First-principles data

HSE06 on r2SCAN geometries gives SiC (polytype 3C, space group F-43m, dopant Be, C-site dopant occupancy 3.12%, concentration 1.5×10²¹ cm⁻³) (non-SOC calculation, ordered array of charge-neutral dopants, undoped r2SCAN cell parameters, dopant point group -42m) (remark: not checked against measurements; another form is close in energy, and other methods may prefer it; the valence band edge is ill-defined) a calculated mean energy of the second-lowest minority-spin Be p level in the gap (above the valence band edge) of 1.92 eV, a calculated bottom of the second-lowest minority-spin Be p level in the gap (above the valence band edge) of 1.92 eV, a calculated top of the second-lowest minority-spin Be p level in the gap (above the valence band edge) of 1.92 eV, a filling of the second-lowest minority-spin Be p level in the gap of 0.0 % and a share on Be of the second-lowest minority-spin Be p level in the gap of 26 %.